First-principles data

| crystal | symmetry | system | method | remark | result |
|---|---|---|---|---|---|
| β′-molybdic oxide | - | Cu on the Mo site (site 2 of 2), substituted fraction x = 1/8 | DFT-r2SCAN | - | ΔE_sub 10.93 eV |
| monoclinic Li2TaO3 | C2/m | neutral Li vacancy (site 3 of 3), 36-atom supercell, elemental reference states | DFT-r2SCAN | - | defect formation enthalpy ΔH_f 2.02 eV |
| orthorhombic Ti2NbSi6(001) surface | C222 | t_film = 13.1 Å | DFT-HSE06 | doubtful: it includes the strain energy of another functional's geometry | surface energy σ 2.26 J/m2 |
| monoclinic GaAl3As2PBi | Cm | - | GFN1-xTB (tight binding) | - | bulk modulus B_0 52 GPa |
| monoclinic Ti2TaAl9(100) surface | C2/m | t_film = 6.8 Å | EAM (force field) | - | surface energy σ 0.91 J/m2 |
| Mg4Pt2GaSi | P-6m2 | neutral Pt vacancy (next to 3 Ga), 32-atom cell, from the pure elements | DFT-PBEsol | doubtful | defect formation enthalpy ΔH_f 3.86 eV |
| SnGe3 | R3m | P substituting for Ge (next to 4 Ge), 4.76% P | DFT-r2SCAN | - | lattice parameter a 4.196 Å; cell parameter along the c axis 20.38 Å; average distance from the dopant site to its 4 nearest neighbors 2.475 Å; relative change in volume per atom 0.198 % |
| orthorhombic Ti5Ru6Al | Immm | - | DFT-r2SCAN | - | density of states N(E) averaged over approximately E_F ± 0.4 eV 0.309 states/eV per atom |
| Cd3HgZn4S8 | Pm | - | DFT-r2SCAN | - | lattice parameter a 6.916 Å; lattice parameter b 3.967 Å; cell parameter along the c axis 13.28 Å |
| tetragonal InSn2Sb3 | I4/mmm | S on the Sb site (next to 1 In and 5 Sn), substituted fraction x = 1/15 | v2-sregTM | doubtful | density of states N(E) averaged over approximately E_F ± 0.4 eV 0.462 states/eV per atom |
| monoclinic Ta7Mo | C2/m | Hf on the Ta site (next to 8 Ta), substituted fraction x = 1/28 | DFT-PBEsol | - | ΔE_sub 0.42 eV |
| orthorhombic ScSCl | Pmmn | two-dimensional crystal, 2-layer slab | DFT (LDA) | - | VBM depth below vacuum 6.87 eV |
| orthorhombic Zr3Pt3ZnAl2 | Amm2 | - | DFT-r2SCAN | - | lattice parameter a 3.635 Å; lattice parameter b 12.21 Å; cell parameter along the c axis 7.152 Å; ρ 10.23 g cm⁻³; mean nearest-neighbour distance 2.672 Å; min. internuclear distance 2.544 Å |
| orthorhombic TaW3Mo4 | Immm | - | PET-MAD-S 1.6 (machine-learned potential) | - | lowest ω_opt(Γ) (< 0 if imaginary) 81.93 cm^-1 |
| cubic Cu3AsS4 | P-43m | Fe on the Cu site, substituted fraction x = 1/12 | DFT-HSE06 | - | density of states N(E) averaged over approximately E_F ± 0.4 eV 0.103 states/eV per atom; spin polarization near the Fermi level -5.90 %; total magnetic moment per cell 3.86 μ_B; maximum local spin moment 3.491 μ_B |
| orthorhombic copper indium disulfide (CuInS2) | Pna21 | (010) surface plane, t_film = 11.6 Å | DFT (LDA) | doubtful: it includes the strain energy of another functional's geometry | surface energy σ 0.63 J/m2 |